orthorhombic Ge₃SSe₂ [No. 71] by rev-vdW-DF2 → lowest zone-centre optic mode frequency (negative when imaginary) -111.6 cm⁻¹
TaWCo6 [Fm-3m] by revTPSS → atomic volume 11.3 Å³ per atom